First-principles data

cyclo[CH(SiH)CHCHCHCH] adsorbed on Si/Ti-terminated Ti5Si3(0001) by rev-vdW-DF2 (remark: the program warned about an electronic state; some starts fell apart, so it may be short-lived) → longest carbon-carbon bond length in the adsorbate 1.52 Å
cod adsorbed on Al/Cu-terminated θ-CuAl2(101), cod: 1,5-cyclooctadiene by rev-vdW-DF2 → longest carbon-carbon bond length in the adsorbate 1.54 Å
Zr(CH3C(CH2)CH3)CpCl2 adsorbed on Al-terminated D023-ZrAl3(110) by rev-vdW-DF2 (remark: a bond is so stretched that an adsorbate may be little more than its pieces; some starts fell apart, so it may be short-lived) → longest carbon-carbon bond length in the adsorbate 1.54 Å, longest zirconium-carbon bond length in the adsorbate 2.57 Å, d(Zr–Cl) in the adsorbate 2.66 Å
Ni(EtCp)2 adsorbed on Al/Ni-terminated NiAl(110) precovered with 11.0 H per nm², surface cell area 1.64 nm² by rev-vdW-DF2 → longest carbon-carbon bond length in the adsorbate 1.53 Å, longest nickel-carbon bond length in the adsorbate 2.17 Å
Ru(CH2C(CH)CH2)(CO)3(ads) on RuAl(110) (Al/Ru termination) by rev-vdW-DF2 (remark: a ligand is bound by another atom than usual) → longest carbon-carbon bond length in the adsorbate 1.47 Å, longest ruthenium-oxygen bond length in the adsorbate 2.28 Å, longest carbon-oxygen bond length in the adsorbate 1.24 Å
Mo(PhEt)2 adsorbed on Mo(110) precovered with 9.1 CO per nm², 1.75 nm² cell, PhEt: ethylbenzene by rev-vdW-DF2 (remark: includes a transfer of charge that depends on the cell, and is probably overstated) → longest carbon-carbon bond length in the adsorbate 1.53 Å, longest molybdenum-carbon bond length in the adsorbate 2.32 Å
TiCp2(NH) adsorbed on N/Ti-terminated TiN(100) by rev-vdW-DF2 → longest carbon-carbon bond length in the adsorbate 1.47 Å, d(Ti–N) in the adsorbate 1.84 Å
Ru(hfac)2(CO)2 adsorbed on Ru(0001) precovered with 3.8 NH per nm², 1.59 nm² cell, hfac: hexafluoroacetylacetonate by rev-vdW-DF2 → longest carbon-carbon bond length in the adsorbate 1.54 Å, longest carbon-fluorine bond length in the adsorbate 1.39 Å